OH-terminated α-cristobalite SiO₂(101) bearing 4.9 single Si–OH groups per square nanometer, Al atom (in AlCl3; bonded to 3 Cl, and to O of the surface; one of 2 alike) of reacted Al2Cl6 (split into 2 × AlCl3 (on O)), adsorption density 0.61 nm⁻² by r²SCAN ΔSCF on r²SCAN+rVV10 geometries (remark: not checked against measurements; other products may be lower) => Al 2p3/2 core-level shift with respect to Al bound to 4 Cl atoms in gaseous Al₂Cl₆ -1.84 eV, initial-state contribution to the Al 2p3/2 core-level shift relative to Al bonded to 4 Cl in gas-phase Al₂Cl₆ -1.32 eV, final-state contribution to the Al 2p3/2 core-level shift relative to Al bonded to 4 Cl in gas-phase Al₂Cl₆ -0.52 eV
the Cu adatom on fcc Cu(311), ideal cut by PBEsol + transition-state theory with r²SCAN vibrations (remark: the same calculation in r2SCAN missed its lab check) => log10 of the defect diffusion coefficient in cm²/s at 300 °C perpendicular to [01̄1] -9.5, log10 of the thickness–diffusivity product δD_s for surface diffusion perpendicular to [01̄1] in cm³ s⁻¹ at 100 °C -25.4, log10 of the thickness–diffusivity product δD_s for surface diffusion perpendicular to [01̄1] in cm³ s⁻¹ at 300 °C -19.5, log10 of the thickness–diffusivity product δD_s for surface diffusion perpendicular to [01̄1] in cm³ s⁻¹ at 400 °C -17.9